Calculated properties

tetragonal PdNiCuGa in No. 119, Ga-site Zn, substituted fraction x = 1/8 / HSE06 / density of states N(E) averaged over approximately EF ± 0.4 eV 0.218 states/eV per atom
Ti3Ru3IrPt2Sn3 in Imm2 / MACE-MPA-0 (machine-learned potential) / K0 201 GPa
hexagonal YHfPt4Ga2 in No. 187 / r²SCAN+SOC (remark: doubtful: it includes the strain energy of another functional's geometry) / E_form -1.1 eV/atom
(110)-oriented tetragonal Ti4FeRh surface in No. 123, 6.4 Å slab / r²SCAN+rVV10 / work function 4.2 eV
orthorhombic NbVAu in No. 65 / r²SCAN / atomic volume 16 Å³/atom
Au3InSbBi in P21/m, (010) surface, 8.2 Å film / HSE06 / density of states N(E) averaged over approximately EF ± 0.2 eV 0.259 states/eV per atom
(10-10)-oriented trigonal PdNiIn3 surface in No. 164, 11.5 Å slab / PET-OMat-S (machine-learned potential) / surface energy per unit area 1.0 J/m^2
trigonal ScTeI in No. 156, ultrathin sheet, 4 monolayers / r²SCAN+rVV10 (remark: doubtful) / ionization potential 3.7 eV
(10-11)-oriented hexagonal TaZn3 surface in No. 194, 9.4 Å slab / PBEsol / density of states N(E) averaged over approximately EF ± 0.2 eV 0.619 states/eV per atom
(11-20)-oriented rhombohedral Np2NSb surface in No. 166, 8.3 Å slab / PBEsol (remark: doubtful: the result may have an error that comes from the set-up or the analysis) / highest spin moment of any atom 3.072 μB
(10-10)-oriented trigonal ScAg2InO4 surface in No. 164, 8.4 Å slab / r²SCAN / ionization potential 5.5 eV
hexagonal AuCoO2 in No. 194, neutral interstitial H atom, 32-atom supercell, elemental reference states / LDA (remark: doubtful: it includes the strain energy of another functional's geometry) / formation enthalpy 0.4 eV
ZnAl2SnN4 in Pm, In substituting for Sn, 1 in 4 / r²SCAN / lattice constant a 5.310 angstrom / length of lattice vector b 3.214 angstrom / lattice parameter c 5.591 angstrom / mean dopant–neighbour distance over the 4 closest atoms 2.114 angstrom / ΔV_atom/V_atom 0.098 %
monoclinic In2GaAlP4 in No. 7 / mTASK / calculated widest DOS gap near the Fermi level EF 2.441 eV / calculated gap between the highest occupied and lowest unoccupied levels 2.441 eV; vs experiment: Al0.25Ga0.25In0.5P (alloy, F-43m): band gap 2.25 eV (disordered alloy, at direct-indirect crossover composition)
(110)-oriented tetragonal Ti2Nb2CN3 surface in No. 123, 10.8 Å slab / r²SCAN+D3(BJ) / surface energy per unit area 1.9 J/m^2
Ag7Cu in I4/mmm, neutral Cu interstitial, 32-atom cell / WC / density of states N(E) averaged over approximately EF ± 0.4 eV 0.274 states/eV per atom
monoclinic PtZn3 in No. 12, neutral Zn vacancy (site 1 of 3), supercell of 32 atoms, under platinum-rich conditions / HSE06 (remark: doubtful: it includes the strain energy of another functional's geometry) / formation enthalpy 0.1 eV
Ta3NbV2C6 in P4mm, Zr substituting for V (site 1 of 2), 1 in 8 / r²SCAN-L / density of states N(E) averaged over approximately EF ± 0.4 eV 0.410 states/eV per atom
(010)-oriented marcasite-type cobalt diselenide surface, 14.3 Å slab / r²SCAN / average nearest-neighbor distance ⟨dNN⟩ 2.327 angstrom / geometric slab thickness excluding atomic radii 13.29 angstrom / smallest interatomic separation 2.235 angstrom
tetragonal Ca3CuN2S in No. 123 / HISS / density of states N(E) averaged over approximately EF ± 0.4 eV 0.188 states/eV per atom / spin polarisation near the Fermi level -100 % / highest spin moment of any atom 0.396 μB
triclinic Pb5Sn2S7 in No. 2, neutral Pb vacancy (site 2 of 3), supercell size: 28 atoms / PBEsol / calculated gap between the highest occupied and lowest unoccupied levels 0.000 eV
Ti3In2, slab cut parallel to the (10-11) plane, approximately 8 Å thick, {411} in cubic notation, with thallium replacing the outermost indium / PBEsol / average nearest-neighbor distance ⟨dNN⟩ 2.801 angstrom / thickness between the outermost atoms 6.940 angstrom / dNN between a substituted site and the rest of the film 2.805 angstrom
monoclinic Au4Ag2Cd2Sn in No. 12 / PBEsol (remark: doubtful: the cell and its end members may not have kept one structure) / ΔE_mix vs. C2/m Au4Ag2Cd3 and C2/m Au4Ag2Sn3 6.005 meV per atom
(100)-oriented tetragonal Fe2NiAs surface in No. 82, 9.1 Å slab / HSE06 / calculated bandgap 0.0 eV